## As vacancy near the pseudomorphic In0.5Ga0.5As/InP(001) interface, 9.6 Å deep in In0.5Ga0.5As from interface 2, site coordinated by 2 Ga and 2 In
DFT-r2SCAN results
remark: one site in one model; the defect moves or rebonds away from this site; not converged with the cell's size; the same calculation in HSE06 missed its lab check
Hubbard U of the defect level, U_eff, with q = -2 as the middle charge state: -0.12 eV

## In-Zn-O in the amorphous phase (In:Zn at. ratio 1:2), O atom (neighbours In at 2.10 Å (which has 4 O), Zn at 2.10 Å (4 O), In at 2.14 Å (5 O), In at 2.59 Å (5 O); 2.38 Å from the defect) at an O vacancy with one H 2.4 Å away (charge 0; as H on metal; the missing O was bonded to 2 In and 1 Zn; the metals nearest to the vacant site are In at 1.8 Å, Zn at 1.8 Å, In at 2.4 Å, In at 3.1 Å and Zn at 3.7 Å)
LAK on r2SCAN geometries results
remark: not checked against measurements; a learned potential made the glass; this form is never the stable one in HSE06
Fermi contact coupling A_iso of ¹⁷O: -47.1 MHz
principal ¹⁷O hyperfine coupling constant of smallest magnitude: -38.4 MHz
¹⁷O hyperfine principal value (intermediate in magnitude): -38.7 MHz
oxygen-17 principal hyperfine parameter A of largest magnitude: -64.3 MHz

## tetragonal AlInP2 (P-4m2), Be atom occupying an Al lattice site
DFT-HSE06 results
remark: not checked against measurements
maximum stable charge state, q_max: 0.00 e
lowest thermodynamically stable charge state: -1 e

## amorphous In-Ga-Zn oxide (In:Ga:Zn = 5:1:6), O atom (bonded to 2 In and 2 Zn at 1.95 to 2.16 Å), defect-free, quenched sample 6
HSE06 on r2SCAN geometries results
remark: such values missed their lab check; a learned potential made the glass
¹⁷O quadrupole coupling constant (C_Q): 1.98 MHz

## acetylacetone (enol) adsorbed on α-quartz SiO2(10-10) with 7.6 vicinal silanols per nm², molecular adsorption, coverage 0.76 nm⁻²
r2SCAN+rVV10 results
Bader net charge on the adsorbed molecule or its fragments: 0.05 e
vacuum level shift upon adsorption: -0.82 eV

## a single Sb adatom at a B step (with a triangular microfacet) of Au(111)
r2SCAN+rVV10 results
remark: not checked against measurements
energy change on adsorbing a free atom at the step's foot (negative if bound): -3.718 eV

## wurtzite aluminum nitride (P63mc), complex formed by a Hf atom occupying an Al lattice site and an interstitial H atom, most stable configuration of each charge state
DFT-HSE06 results
remark: not checked against measurements
ΔE^f (q = -1, EF = Ev, hydrostatic, ΔV/V0 = -1.5%): 265 meV
ΔE^f (q = -1, EF = Ev, hydrostatic, ΔV/V0 = +1.5%): -259 meV
change in defect formation energy at -2% biaxial strain in the (001) plane for charge state -1, with the Fermi level at the VBM: 583 meV
strain-induced shift in formation energy for the lowest-energy defect orientation, uniaxial stress along [100], -1% strain, q = -1, EF = E_VBM: 106 meV
strain-induced shift in formation energy for the lowest-energy defect orientation, uniaxial stress along [100], +1% strain, q = -1, EF = E_VBM: -122 meV

## rutile germania (P42/mnm), complex formed by a N atom occupying an O lattice site and a N atom occupying an O lattice site, charge +1, spin 1/2, about C1 symmetry, nucleus: N with 1 N at 1.44 Å and 2 Ge at 1.92 to 1.93 Å, part of the defect and with the most spin
DD-PBE0 on HSE06 geometries results
remark: this charge is never the stable one
isotropic hyperfine parameter A_iso of ¹⁴N: 38.4 MHz
axial part b of the ¹⁴N hyperfine interaction (A∥ = a_iso + 2b): 37.4 MHz
¹⁴N NQCC: -4.51 MHz
Voronoi atomic spin population ρ: 0.710 electrons

## diamond cubic Si (Fd-3m), S on Si's site next to interstitial F, charge 0, spin 1/2, about Cs symmetry, nucleus: Si with 4 Si at 2.36 to 2.37 Å, 5.88 Å from the atom with the most spin, mean of 2 alike
DD-PBE0 on HSE06 geometries results
remark: probably depends on the cell's size; sensitive to the k-mesh; the isotropic part lacks core polarization
²⁹Si Fermi contact term: -21.5 MHz
anisotropic ²⁹Si hyperfine constant b (A∥ = a + 2b): -0.30 MHz

## V_O defect in the interface region of Al2O3 on In0.5Ga0.5As(110), on the amorphous Al2O3 side, 0.3 Å from interface 1 between Al2O3 and the top (110) face of In0.5Ga0.5As
TASK results
remark: one site in one model; shallow levels aren't counted; includes a wider rearrangement of the stack
defect charge q stable over the whole In0.5Ga0.5As bandgap: 0.00 e

## BP (F-43m) with Sn on 6.25% of the B sites (2.7×10²¹ cm⁻³), periodic array of neutral dopants, at the undoped r2SCAN lattice, no spin-orbit coupling
HSE06 on r2SCAN geometries results
remark: not checked against measurements
doping-induced valence band edge shift (aligned at the host cores): 0.076 eV
unfolded weight at the valence band edge Ev: 88 %
atom-projected weight of Sn at the valence band edge EV: 7.1 %
CBM energy of the doped crystal relative to the pristine CBM, after alignment at the host cores: -0.286 eV
spectral weight PKm(k) of the conduction band edge state: 88 %
atom-projected weight of Sn at the conduction band edge EC: 11 %

## Ga-Zn-O in the amorphous phase (Ga:Zn at. ratio 1:2), O atom (bonded to 1 Ga and 2 Zn; to 2 Ga and 2 Zn without the defect; 3.95 Å from the defect) at interstitial H (charge +1; as a hydroxyl; nearest metals Zn at 2.4 Å, Zn at 2.5 Å, Zn at 2.6 Å, Zn at 3.2 Å and Zn at 3.2 Å)
HSE06 on r2SCAN geometries results
remark: such values missed their lab check; a learned potential made the glass
¹⁷O quadrupole coupling constant (C_Q): -2.99 MHz

## GaSb (110) surface, otherwise clean, reaction Ga(C2H5)2* → GaC2H5* + H* + C2H4(g) (β-hydride elimination; the group's β H atom goes to a surface Ga atom that is three or more bonds from its site) at two bonded surface atoms (Ga-H and Sb-Ga(C2H5)2), slab model with a 1.58 nm² lateral cell
transition-state theory on ωB97M-V//r2SCAN+rVV10 results
remark: not checked against measurements
decadic logarithm of the kinetic constant for passing over the barrier, k in s⁻¹, at 400 °C: 1.3
decadic logarithm of the kinetic constant for passing over the barrier, k in s⁻¹, at 550 °C: 3.4
decadic logarithm of the kinetic constant for passing over the barrier, k in s⁻¹, at 700 °C: 4.9

## the aqueous equilibrium [Zr(C2H4NO2)2(OH)2(H2O)2] ⇌ [Zr(C2H4NO2)2(OH)3]⁻ + H2O + H⁺, ligand, in any protonation state: glycinate
ωB97M-V/SMD//B3LYP-D4 with 12 explicit outer waters results
remark: this method missed its lab check; the method's mean absolute error on like measurements is 1.6 log units
pK_a at 25 °C: 6.7
standard Gibbs energy of reaction (ΔrG°) at 25 °C: 38.3 kJ/mol

## one added water molecule (whole or as two hydroxyls) in amorphous In-Ga-Zn oxide (In:Ga:Zn = 1:1:2), at a site beside a void where it rests at charge 0 as two hydroxyls, with O bonded to Zn at 2.06 Å, Zn at 2.08 Å, In at 2.18 Å, and O bonded to Ga at 1.90 Å, Zn at 2.07 Å, Fermi level at the conduction band minimum, against water vapour
HSE06 (relaxed in HSE06) results
remark: a learned potential made the glass; not checked against measurements, and a related check on crystals missed; without dispersion; one site in one model
ΔEf (charge 0): -1.47 eV

## cubic osmium monosilicide (Pm-3m), freestanding [100]-oriented nanowire, 0.94 nm in diameter,, 16 atoms per unit cell, composition Os8Si8
PBEsol on rescaled r2SCAN geometries results
remark: not checked against measurements
formation energy per atom relative to the parent bulk crystal at 0 K: 0.895 eV/atom
excess energy per unit nominal surface area at 0 K: 2.65 J/m²